Cd3ZnO4 [P-43m] (+0.5% biaxial strain in the (110) plane) was studied in DFT-PBEsol (remark: without LO-TO splitting), where its highest zone-center phonon frequency equals 490 cm⁻¹.
Within r2SCAN+SOC, Si2W [Fmmm] is found to have a density of states within about 0.4 eV of the Fermi level of 0.101 states/eV per atom.
Within DFT (r2SCAN), CdSeTe4Zn4 [R3m] (-1.2% biaxial strain in the (10-10) plane) (remark: without LO-TO splitting) is found to have a highest zone-center phonon frequency of 225 cm⁻¹.
Se5Zr [Cmcm] was studied in r2SCAN+D3(BJ), where its volume equals 26.2 Å³ per atom.
Al3As2InSb2 [R3m] was studied in TASK, where its hole mass (harmonic mean over directions) equals 0.240 m_e.
Within DFT (r2SCAN), B4NbTi [Pmmm] (1 + 1 superlattice) is found to have a density of states within about 0.4 eV of the Fermi level of 0.242 states/eV per atom, a Drude plasma energy (mean over directions) of 6.715 eV and a resistivity times mean free path, ρλ (mean over directions) of 8.816 10⁻¹⁶ Ω m².
CdMg3STe3 [R3m] was studied in PET-MAD-S 1.6 (machine-learned potential), where its shear modulus (Hill average) equals 14.60 GPa, its Young's modulus (Hill average) equals 39.14 GPa, its elastic constant C11 equals 66.10 GPa, its elastic constant C12 equals 30.90 GPa, its elastic constant C13 equals 27.72 GPa and its elastic constant C33 equals 62.67 GPa.
Ag2LaNi3 [Cmmm] was studied in hybrid DFT (HSE06), where its volume equals 16.9 Å³ per atom.